Computed values

compound & symmetry & case & functional & remark & surface energy [J/m²] & expt. \\
\hline
gold (Au) & - & (001) surface, 8.2 Å thick layer & DFT-PBEsol & - & 1.21 & Au (fcc, Fm-3m): mean surface energy = 1.4 J/m² (solid surface tension) \\
trigonal In$_3$PSb$_2$ & P3m1 & (11-20) surface, 6.8 Å thick layer & DFT-PBE & - & 0.38 & - \\
orthorhombic HfTa$_3$ & Cmmm & (010) surface, 9.5 Å thick layer & DFT-PBEsol & - & 2.25 & - \\
rhombohedral indium oxide & - & (0001) surface, 7.4 Å thick layer & PBEsol+D3(BJ) & doubtful: it includes the strain energy of another functional's geometry & 1.51 & - \\
tetragonal Ti$_2$CN & P4/mmm & (110) surface, 6.4 Å thick layer & PW91 & doubtful: it includes the strain energy of another functional's geometry & 1.50 & - \\
orthorhombic ThFe$_2$CSi & Cmcm & (100) surface, 3.9 Å thick layer & r2SCAN+rVV10 & doubtful: it includes the strain energy of another functional's geometry & 2.48 & - \\
monoclinic PdCu$_5$ & C2/m & (100) surface, 19.0 Å thick layer & PET-MAD-S 1.6 (machine-learned potential) & - & 1.66 & - \\
trigonal Ta$_2$NbC$_3$ & P-3m1 & (10-10) surface, 5.4 Å thick layer & DFT-PBEsol & - & 3.64 & - \\
tetragonal BaCuRuAs$_2$ & I-4m2 & (100) surface, 8.3 Å thick layer & DFT-PBE & - & 0.62 & - \\
Ge2SiN4 & P21/m & (010) surface, 7.5 Å film & vdW-DF-C09 & doubtful: it includes the strain energy of another functional's geometry & 2.50 & - \\
CuPt-ordered Ga2AsSb & R3m & (11-20) surface, 8.5 Å film & PBE+D3 & doubtful: it includes the strain energy of another functional's geometry & 0.61 & - \\
B1 aluminum nitride & - & (110) surface, 22.9 Å thick layer & DFT-PBEsol & - & 3.38 & - \\
orthorhombic TiGeO$_4$ & Cmmm & (010) surface, 9.6 Å thick layer & PW91 & doubtful: it includes the strain energy of another functional's geometry & 0.98 & - \\
rock-salt CsCl & Fm-3m & (001) surface, 6.9 Å film & vdW-DF-C09 & - & 0.23 & - \\
rhombohedral ordered Mg$_{0.75}$Zn$_{0.25}$O & R-3m & (11-20) surface, 6.0 Å thick layer & rigid-ion Morse (force field) & - & 1.98 & - \\
monoclinic In$_2$GaAlP$_4$ & Cm & (010) surface, 4.0 Å thick layer & PET-MAD-S 1.6 (machine-learned potential) & - & 0.66 & - \\
tetragonal indium bismuthide (InBi) & P4/nmm & (100) surface, 14.7 Å thick layer & DFT-PBEsol & - & 0.52 & - \\
rutile tin dioxide & - & (001) surface, 4.8 Å thick layer & DFT-PBEsol & - & 2.15 & - \\
EuB6 & Pm-3m & (110) surface, 11.7 Å film & DFT-PBEsol & - & 3.15 & - \\
monoclinic sodium hydroxide & - & (010) surface, 6.8 Å thick layer & DFT-r2SCAN & - & 0.52 & - \\
trigonal PtNi$_2$Cu$_2$Al$_5$ & P3m1 & (11-20) surface, 4.0 Å thick layer & SevenNet-l3i5 (machine-learned potential) & - & 1.35 & - \\
tetragonal TaMoN & P4/nmm & (100) surface, 7.7 Å thick layer & DFT-PBEsol & - & 3.48 & - \\
GeSb2Se2Te2 & R-3m & (10-11) surface, 3.5 Å film & DFT-r2SCAN & - & 0.34 & - \\
trigonal lithium zirconium nitride (Li$_2$ZrN$_2$) & P-3m1 & (10-11) surface, 5.0 Å thick layer & PET-OMAD-S (machine-learned potential) & - & 1.37 & - \\